Calculated properties

r2SCAN+rVV10 predicts that the etch step (*Ge)(*GeCl)(*Si)SiCl + H(g) → Si-H-Ge, with the radical bridging the two atoms whose bond has parted (H• breaking the Si-Ge back bond, from the Si side) on Si0.5Ge0.5(100) 2×1 with a single Cl bonded to each dimer atom (1.22 nm² surface cell) (remark: a structure isn't fully relaxed; its electronic state is in doubt; one random arrangement of the alloy) has a length of the new Si-H bond in the product of 1.62 Å.